DFT results

Formula  Symmetry  Case  Functional  Remark  Result
CoAl5  P-3m1  (10-10) facet, 12.1 Å thick layer  optB88-vdW  -  magnetic moment per atom 0.1 μB/atom
Nb2Sn  I4/mmm  (001) facet, 4.5 Å thick layer  DFT-HSE06  doubtful: it includes the strain energy of another functional's geometry  surface energy per unit area 2.8 J/m2
Co2AlSi2  P-3m1  As-on-Al substitution, sublattice concentration 1/6  PET-MAD-S 1.6 (machine-learned potential)  -  substitutional energy 1.6 eV
TlNbOBr4  C2  sheet, 2 layers  DFT-r2SCAN  -  ionisation energy 6.9 eV
VPd14Ga  P4/mmm  neutral Ga-on-Pd antisite defect (site 5 of 5), 32-atom supercell, referenced to the pure elements  SG4  doubtful: it includes the strain energy of another functional's geometry  energy of formation -1.7 eV
WPd12Sn3  P4/mmm  neutral W-on-Sn antisite (site 2 of 2), 32-atom cell, from the pure elements  DFT-HSE06  doubtful: it includes the strain energy of another functional's geometry  energy of formation 3.8 eV
Ga4Al2N3P3  R3  -  DFT-HSE06  -  theoretical highest occupied to lowest unoccupied eigenvalue gap 0.000 eV
BaSbAs  P3m1  (11-20) surface, 7.2 Å film  DFT (LDA)  -  density of states within about 0.2 eV of the Fermi energy 0.485 states/eV per atom
RuIr3  Pm-3m  (111) facet, 4.4 Å thick layer  TM  -  workfunction 5.3 eV
La3CoGa3Sn2  P-62m  -  DFT-PBEsol  without LO-TO splitting  ω_max(Γ) 169 cm^-1
Ag2PdSn  P-6m2  -  r2SCAN+SOC  doubtful: it includes the strain energy of another functional's geometry  E_f 0.1 eV per atom
BaGaAl  P4/nmm  (100) surface, 4.4 Å film  DFT-HSE06  -  conduction band minimum below the vacuum level 2.4 eV